Computed values

According to GGA-PBEsol, Sc3Ag2In (space group P4/mmm) (lattice fixed to that of Sc3Zn2In) has an elastic tensor component C33 of 121.8 GPa, an elastic tensor component C44 of 66.18 GPa, a Poisson's ratio from the Hill-averaged bulk and shear moduli of 0.341, a longitudinal wave speed cL in a polycrystal of 4.805 km/s, a vt (polycrystal) of 2.358 km/s and a θD from elastic constants of 294.4 K.
At the r²SCAN+D3(BJ) level, CdI2-type NiO2 shows an elastic tensor component C33 of 46.59 GPa, an elastic tensor component C44 of 11.87 GPa and a Poisson's ratio from the Hill-averaged bulk and shear moduli of 0.242.
At the HSE12s level, Pt2Mg3 (space group P-3m1) shows an elastic tensor component C33 of 163.2 GPa, an elastic tensor component C44 of 35.06 GPa, a Poisson's ratio from the Hill-averaged bulk and shear moduli of 0.322, a longitudinal wave speed cL in a polycrystal of 4.083 km/s, a vt (polycrystal) of 2.091 km/s and a θD from elastic constants of 264.1 K.
According to r²SCAN, NbWMn4 (space group P-3m1) has an elastic tensor component C33 of 451.9 GPa, an elastic tensor component C44 of 78.77 GPa, a Poisson's ratio from the Hill-averaged bulk and shear moduli of 0.363, a longitudinal wave speed cL in a polycrystal of 6.105 km/s, a vt (polycrystal) of 2.828 km/s and a θD from elastic constants of 408.4 K.
According to GGA-PBEsol, Hf2Cu2GaSiAs2 (space group P-4m2) has an elastic tensor component C33 of 178.3 GPa, an elastic tensor component C44 of 84.91 GPa, a Poisson's ratio from the Hill-averaged bulk and shear moduli of 0.260, a longitudinal wave speed cL in a polycrystal of 4.977 km/s, a vt (polycrystal) of 2.833 km/s and a θD from elastic constants of 374.9 K.
At the HSE06 level, Lu4Co2NiZn (space group R-3m) shows an elastic tensor component C33 of 167.2 GPa, an elastic tensor component C44 of 42.96 GPa, a Poisson's ratio from the Hill-averaged bulk and shear moduli of 0.291, a longitudinal wave speed cL in a polycrystal of 3.822 km/s, a vt (polycrystal) of 2.075 km/s and a θD from elastic constants of 261.4 K.
At the r²SCAN level, Ta3TiC2Ge2 (space group P3m1) shows an elastic tensor component C33 of 315.9 GPa, an elastic tensor component C44 of 168.4 GPa, a Poisson's ratio from the Hill-averaged bulk and shear moduli of 0.300, a longitudinal wave speed cL in a polycrystal of 5.408 km/s, a vt (polycrystal) of 2.888 km/s and a θD from elastic constants of 399.2 K.
At the vdW-DF2 level, PbAl2S4 (space group I422) shows an elastic tensor component C33 of 106.7 GPa, an elastic tensor component C44 of 19.13 GPa, a Poisson's ratio from the Hill-averaged bulk and shear moduli of 0.281, a longitudinal wave speed cL in a polycrystal of 4.095 km/s, a vt (polycrystal) of 2.258 km/s and a θD from elastic constants of 254.9 K.
At the GGA-PBEsol level, Ta3Co2 (space group I4/mmm) shows an elastic tensor component C33 of 273.2 GPa, an elastic tensor component C44 of 82.44 GPa, a Poisson's ratio from the Hill-averaged bulk and shear moduli of 0.365, a longitudinal wave speed cL in a polycrystal of 4.563 km/s, a vt (polycrystal) of 2.103 km/s and a θD from elastic constants of 288.1 K.
At the GGA-PBEsol level, PbBiPO6 (space group P312) (lattice fixed to that of BaBiPO6) shows an elastic tensor component C33 of 94.24 GPa, an elastic tensor component C44 of 21.01 GPa, a Poisson's ratio from the Hill-averaged bulk and shear moduli of 0.330, a longitudinal wave speed cL in a polycrystal of 4.182 km/s, a vt (polycrystal) of 2.106 km/s and a θD from elastic constants of 288.1 K.
At the r²SCAN level, W2RuCo2Si4 (space group P3m1) shows an elastic tensor component C33 of 377.4 GPa, an elastic tensor component C44 of 84.30 GPa, a Poisson's ratio from the Hill-averaged bulk and shear moduli of 0.310, a longitudinal wave speed cL in a polycrystal of 6.176 km/s, a vt (polycrystal) of 3.240 km/s and a θD from elastic constants of 443.5 K.
At the r²SCAN+D3(BJ) level, SnSe2 (space group R-3m) (lattice fixed to that of ZrSe2) shows an elastic tensor component C33 of 30.27 GPa, an elastic tensor component C44 of 6.90 GPa and a Poisson's ratio from the Hill-averaged bulk and shear moduli of 0.265.